* amorphous InGaZnO₄, In atom (bonded to 6 O; 2.59 Å from the defect) at interstitial H (charge +1; as a hydroxyl; nearest metals Zn at 2.2 Å, In at 2.5 Å, In at 2.6 Å, Ga at 2.6 Å and In at 2.7 Å): r2SCAN meta-GGA (remark: not checked against measurements; a learned potential made the glass; without the cell's charged background, about 0.2 eV higher per unit of positive charge; with the core hole its sign may differ) In 1s binding energy shift in the initial-state approximation, relative to the In mean in the pristine film -0.17 eV, ΔEB(In 1s, initial state) with respect to the same site in the defect-free cell 0.42 eV
* Cl-terminated Si(001)-(2×1) under +1.5% in-plane strain, reaction Ge (second layer) + Si (top layer) → Ge (top layer) + Si (second layer) (direct exchange between the top two layers; the two bonded atoms swap places directly, with no adatom or vacancy to help), surface supercell of 2.44 nm²: rev-vdW-DF2//r2SCAN+rVV10 (remark: not checked against measurements) activation barrier 2.99 eV, reverse activation energy 2.67 eV
* Pt on Mo's site in free-standing monolayer 2H-MoSe2: r2SCAN+rVV10 with spin–orbit coupling (remark: its spin or shape changed in this method; such values missed their lab check) (+/0) CTL above the VBM 0.10 eV, (+/0) CTL below the CBM 1.36 eV, absolute (+1/0) transition level (vacuum level = 0) -5.38 eV, (0/−) CTL above the VBM 1.06 eV, (0/−) CTL below the CBM 0.40 eV, absolute (0/-1) transition level (vacuum level = 0) -4.42 eV
* gaseous Ni(CO)3(CNMe)⁻, doublet, anion of: tricarbonyl(methyl isocyanide)nickel: ωB97X-D3(BJ) (remark: the ion is at best metastable) shortest Ni–C bond length (central atom to ligand) 1.787 Å, maximum Ni–C distance (central atom to ligand) 2.016 Å, smallest angle between two Ni–C bonds at the same Ni atom 101 deg, ∠(C–Ni–C)_max 115 deg
* β-Si₃N₄(0001) with 6.0 × 10¹⁴ NH₂/cm² and 6.0 × 10¹⁴ NH/cm², etch step (*N)2(*NH)SiH + HF(g) → (*N)2(*NH)SiF + H2(g) (HF replacing H), in-plane cell area of 1.50 nm²: transition-state theory on HSE06-D3(BJ)//r2SCAN+rVV10 with a ωB97M-V cluster correction (remark: r2SCAN+rVV10 missed its lab check on barriers) log10 of the elementary-step rate per free surface site in s⁻¹ from the gas at p = 1 Torr and T = 25 °C -16.6, log10 of the elementary-step rate per free surface site in s⁻¹ from the gas at p = 1 Torr and T = 250 °C -8.3, log10 of the elementary-step rate per free surface site in s⁻¹ from the gas at p = 1 Torr and T = 600 °C -3.7, log base 10 of the per-second reaction rate constant of the adsorbed species at 25 °C -14.2, log base 10 of the per-second reaction rate constant of the adsorbed species at 250 °C -2.6, log base 10 of the per-second reaction rate constant of the adsorbed species at 600 °C 3.6
* single Cu atom on freestanding pristine monolayer GaS, at the first-order saddle point of the penetration path: r2SCAN+rVV10 vertical distance from the sheet midplane 1.45 Å, QTAIM charge of Cu 0.13 e, Cu magnetic moment (Hirshfeld) 0.17 μB, total magnetisation 1 μB, closest Cu–Ga distance 2.31 Å, closest Cu–S distance 2.33 Å
* reaction Rh(acac)(cod)(g) + 25/2 H2(g) → Rh(s) + 2 CO(g) + 11 CH4(g), acac: acetylacetonate, cod: 1,5-cyclooctadiene: r2SCAN+rVV10//rev-vdW-DF2 (remark: this method missed its lab check, putting depositions too far uphill) ΔE_rxn (electronic) -9.01 eV, ΔG at 200 °C with each gas at 1 bar -8.49 eV, ΔG at 300 °C with each gas at 1 bar -8.69 eV, ΔG at 400 °C with each gas at 1 bar -8.84 eV
* indium zinc oxide (amorphous, 1 In per 1 Zn), O atom (bonded to 3 In and 1 Zn at 2.05 to 2.20 Å), quenched structure 2, no defects: HSE06 on r2SCAN geometries (remark: such values missed their lab check; a learned potential made the glass) C_Q(¹⁷O) 1.28 MHz
* gas-phase abstraction Pt(MeCp)(CH3)3 + CH3 → Pt(cyclo[C(CH2)CHCHCHCH])(CH3)3 + CH4: r2SCAN-D4//ωB97X-D3(BJ) (remark: the same calculation in ωB97M-V missed its lab check on transition metals' reaction enthalpies) enthalpy change from reactants to products at 298 K -59.2 kJ/mol
* perovskite-type SrTiO₃/SrHfO₃ superlattice with (111) interfaces, repeat unit of 1 + 3 cation layers, cell fully relaxed in P21/c, pseudocubic a, b, c from shortest to longest: PBEsol on r2SCAN+rVV10 geometries (remark: not checked against measurements) average Born effective charge of Hf along the a axis 6.01 e, ⟨Z*bb⟩ of Hf 5.98 e, mean Z*cc(Hf) 5.98 e, average Born effective charge of O along the a axis -2.86 e, ⟨Z*bb⟩ of O -2.85 e, mean Z*cc(O) -2.85 e
* amorphous indium gallium zinc oxide with an atomic ratio of In:Ga:Zn = 3:2:1, O atom (neighbours Zn at 1.91 Å (which has 4 O), In at 2.16 Å (5 O), In at 2.24 Å (6 O), In at 2.33 Å (6 O)), quenched structure 2, no defects: LAK ΔSCF on r2SCAN geometries (remark: not checked against measurements; a learned potential made the glass) ΔEB(O 1s) with respect to the pristine-film O average -0.03 eV
* hexagonal aluminum nitride in P6₃mc, wurtzite-type, stretched along [2-1-13] with transverse and shear stresses relaxed to zero: RPBE (remark: not checked against measurements) engineering tensile strain at peak stress 22.5 %
* hexagonal silicon carbide in P6₃mc, N on C's site at the threading edge (a-type) dislocation, polytype 4H, 1/3⟨11-20⟩(1-100) slip system, ξ = [0001], minimum-energy core among those found, linear defect density of 1 per 10.1 Å: r2SCAN meta-GGA dNN(N), bulk, q = +1 1.91 Å, Löwdin partial charge of N in the bulk for the +1 charge state -0.86 e
* low-density a-SiO₂, one triplet O2 molecule, site of lowest insertion energy in one supercell, nearest atom of the unperturbed glass 3.15 Å from its center, tightest contact O–O 3.11 Å: rev-vdW-DF2 on r2SCAN+rVV10 geometries (remark: not checked against measurements; the glass is a bond-switching model; the search can miss sites where the gas takes an electron or reacts) binding energy of the dissolved species in the host (free gas as zero, negative if bound) -0.25 eV
* CF2C(O)O adsorbed on Cu(111): optB88-vdW//rev-vdW-DF2 (remark: the same calculation in rev-vdW-DF2 missed its lab check) ΔE_form (ref. H₂O(g), CH₄(g), HF(g), H₂(g)) 4.70 eV
* NCCN_ads on ruthenium (0001): optB88-vdW//rev-vdW-DF2 (remark: the same calculation in rev-vdW-DF2 missed its lab check) formation energy (gas-phase references: NH₃, CH₄, H₂) 4.47 eV